Computed values

## wurtzite GaN [P63mc], As on N's site next to interstitial H, charge +1, atom: As with 4 Ga at 2.27 to 2.28 Å, part of the defect
PBEsol ΔSCF on r2SCAN geometries results
remark: such values missed their lab check
core-level As 3d binding-energy shift (relative to As on Ga's site at charge +2): -3.98 eV